Calculated properties

formula	space group	functional	magnetic moment per atom [μ_B/atom]
Sr12LaCu12Sc11Se36	C2/m	r²SCAN	0.0